We ran DFT (LDA) on Pd2FeCo in Imm2 and found that its net magnetization is 1.31 Bohr magnetons per atom.
We ran AM05 on Mg2CoAs2O8 in P-1 and found that its net magnetization is 0.23 Bohr magnetons per atom.
When orthorhombic Co2Fe5Pd in Imm2 is calculated with hybrid DFT (HSE06), the net magnetization is 2.40 Bohr magnetons per atom.
When rhombohedral FeTlO3 in R-3 is calculated with DFT (PBEsol) (remark: doubtful: it relaxed to a cell whose proportions differ from the given one's by over 8%), the net magnetization is 0.00 Bohr magnetons per atom.
When trigonal RbLiIrCl6 in P312 is calculated with DFT (r2SCAN), the net magnetization is 0.11 Bohr magnetons per atom.
We ran DFT (r2SCAN) on tetragonal MnFeGe2 in P4/mmm ((100) plane strained biaxially by -2.25%) (remark: doubtful: this method may have relaxed the cell to another structure than the given one) and found that its net magnetization is 1.53 Bohr magnetons per atom.
We ran LMBJ on rhombohedral RbIrF6 in R-3m and found that its net magnetization is 0.25 Bohr magnetons per atom.
When hexagonal Ni3Co in P63/mmc is calculated with MS-B86bl (remark: doubtful: the cells may be in different spin or electronic states, so their differences needn't come from the stated change), the net magnetization is 0.99 Bohr magnetons per atom. Experimentally, Co0.25Ni0.75 (alloy, fcc, Fm-3m) has a saturation moment per atom of 0.876 μB (298 K).